Calculated properties

crystal & space group & case & method & remark & result \\
\hline
FeBi2O6 & P42/mnm & Sb substituting for Bi, 1 in 8 & HSE06 & - & M$_{tot}$ per cell 10.91 Bohr magnetons; highest spin magnetic moment among all atomic sites 3.472 Bohr magnetons \\
Pb$_3$S$_2$Se & P2$_1$/m, No. 11 & (1 0 0)-oriented surface, 14.6 Å film & MGGAC & - & CBM depth below vacuum 3.89 eV \\
YAl$_6$ & P4/nbm, No. 125 & La$_{Y}$ defect, 1 in 4 & MGGAC & - & density of electronic states g(E) within roughly 0.4 eV on either side of the Fermi level 0.226 states/eV per atom \\
Hg$_4$ZnSe$_2$Te$_3$ & Cm, No. 8 & V$_{Hg}$[0] defect (site 2 of 4), 30-atom cell, from the pure elements & r2SCAN & - & defect formation energy 1.17 eV \\
BaSrAu4 & P6/mmm & (11-20) surface, 4.8 Å film & HSE06 & - & density of electronic states g(E) within roughly 0.2 eV on either side of the Fermi level 0.231 states/eV per atom \\
Pb3SnS4 & Pm & neutral S vacancy (site 3 of 4), 32-atom cell, from the pure elements & PET-MAD-S 1.6 (machine-learned potential) & doubtful: it includes the strain energy of another functional's geometry & defect formation energy 2.69 eV \\
Sc$_4$ZrAg$_3$ & P4/mmm, No. 123 & - & SOGGA11 & - & density of electronic states g(E) within roughly 0.4 eV on either side of the Fermi level 1.060 states/eV per atom \\
In$_3$Ga$_5$Te$_4$Se$_4$ & Pm, No. 6 & As$_{Se}$ defect (site 4 of 4), 1 in 8 & PET-OMAD-S+D3(BJ) (machine-learned potential) & - & ΔE$_{sub}$ 1.01 eV \\
In$_4$Al$_2$P$_3$Sb$_2$As & R3, No. 146 & - & r2SCAN & doubtful: the gap is so narrow that the bands may be inverted & electron effective mass m* 0.09 m_0 \\
MgSnC2O6 & R-3 & neutral C vacancy, 40-atom cell, from the pure elements & HSE06 & - & defect formation energy 5.74 eV \\
Ag2CuInS4 & I-4 & (100) surface, 11.2 Å film & LDA & - & work function φ 5.50 eV \\
Mg$_2$Pd$_5$Ag$_4$Au & Cm, No. 8 & - & MS-PBEl & - & density of electronic states g(E) within roughly 0.4 eV on either side of the Fermi level 0.358 states/eV per atom \\